First-principles data

Within HSE06, the La(Mg) defect in MgZnO2 (Pmc2_1, orthorhombic) (alloy with ordered site occupancies) is found to have a nearest-neighbor La-O distance (charge state +1) of 2.24 Å and an off-centre displacement of the La atom at charge +1 of 0.03 Å.
The La(Sn) defect in ordered inverse spinel zinc orthostannate (P4_122, tetragonal) was studied in r²SCAN, where its nearest-neighbor La-O distance (charge state 0) equals 2.24 Å, its off-centre displacement of the La atom at charge 0 equals 0.33 Å, its nearest-neighbor La-O distance (charge state -1) equals 2.26 Å and its off-centre displacement of the La atom at charge -1 equals 0.28 Å.